NaZnP [P-6m2] was studied in r2SCAN+D3(BJ)+SOC, where its hole effective mass (harmonic mean over directions) equals 0.275 mₑ.
C14H12N2S4 [P-1, no. 2] was studied in LDA, where its hole effective mass (harmonic mean over directions) equals 4.335 mₑ.
Bi3SbS3 [P21/m, no. 11] ((100) in-plane biaxial strain of +2%) was studied in LDA, where its hole effective mass (harmonic mean over directions) equals 0.341 mₑ.
Within LDA, HgCuLiSiS4 [I-4, no. 82] is found to have a hole effective mass (harmonic mean over directions) of 0.660 mₑ, a G_VRH of 23.05 GPa, an E_VRH of 62.44 GPa, a C11 of 95.73 GPa and a C12 of 66.76 GPa.